compound, symmetry, system, functional, remark, principal ⁷³Ge hyperfine value (smallest in size) [MHz], principal ⁷³Ge hyperfine value (middle in size) [MHz], principal ⁷³Ge hyperfine value (largest in size) [MHz]
diamond-cubic Ge, "Fd-3m, #227", "boron-sulfur pair (B(Ge)–S(Ge)), at the measured lattice, charge 0, spin 1/2, about Cs symmetry, nucleus: Ge with 4 Ge at 2.42 to 2.44 Å, 2.42 Å from the atom with the most spin", HSE06, "rough, as it's sensitive to the k-mesh; the isotropic part lacks core polarization", -2.27, -3.15, -8.50